Simulation summary

[PBE] calcite-type titanium borate: shear modulus μ = 69 GPa, Young's modulus = 183 GPa
[r2SCAN] SrBr2 in Pbcn: magnetization M = 0.00 Bohr magnetons per atom
[r2SCAN] B2BeSe4 in No. 82: D_calc = 4.82 g/cm^3, decomposition energy (negative if stable) = 28 meV per atom, cohesion energy = 4.12 eV/atom
[r2SCAN+rVV10] sulfur tetrabromide in No. 43: heat of formation = 0.05 eV/atom